r2SCAN+rVV10//rev-vdW-DF2 run on fragmentation of surface-bound Mo(NH3)(CO)2 into surface-bound Mo(NH3)(CO) and CO on the (001) face of beta-Mo2N terminated by molybdenum and nitrogen (remark: the same calculation in rev-vdW-DF2 missed its lab check; the surface itself rearranges; no saddle, as the path falls straight to the products) finished: ΔE_max of the proposed path vs. adsorbed reactant = 0.98 eV
rev-vdW-DF2 run on elementary step MoOCl4* → MoCl4* + O* on H-covered Mo(110) with 10.7 preadsorbed H atoms per nm², surface cell area 1.12 nm² (remark: this method missed its lab check on clean surfaces' barriers; an adsorbed state may be short-lived; it may split as it lands; the layer rearranges into a higher form than its reference, and a lower one may exist; no saddle, as the path falls straight to the products) finished: ΔE_max of the proposed path vs. adsorbed reactant = 0.20 eV